With PBEsol, we obtain for Al2B6N5P3 [P3m1, no. 156] (ε_biax = -4.5% in the (0001) plane, all other strains zero) an energy difference ΔE with respect to the unstrained lattice of 62.95 meV atom⁻¹ and a half-trace of the in-plane stress tensor (compression negative) of -24.94 GPa. Calculations on HfSe3 [P21/m] (-0.5% biaxial strain in the (001) plane) with r2SCAN+D3(BJ) yield an energy difference ΔE with respect to the unstrained lattice of 0.506 meV atom⁻¹ and a half-trace of the in-plane stress tensor (compression negative) of -0.690 GPa.